Simulation summary

rev-vdW-DF2 gives Re2Mo2S3Se2Te3 (Cm) (remark: doubtful: it includes the strain energy of another functional's geometry) an energy of mixing ΔE_mix (reference states: Mo4S3Se2Te3 and Re4S3Se2Te3, both in space group Cm) of 23.98 meV/atom.